{"compound": "low-density a-InGaZnO4 (ρ = 4.75 g/cm³)", "system": "In atom (bonded to 6 O; to 5 O without the defect; 3.03 Å from the defect) at interstitial H (charge +1; as a hydroxyl; nearest metals Ga at 2.5 Å, In at 2.8 Å, In at 2.9 Å, In at 3.0 Å and In at 3.0 Å)", "method": "r²SCAN", "remark": "such values missed their lab check, which had only other elements; a learned potential made the glass; includes a lasting rearrangement of the glass", "¹¹⁵In quadrupole coupling C_Q (eQV_zz/h) [MHz]": 278, "ηQ": 0.39}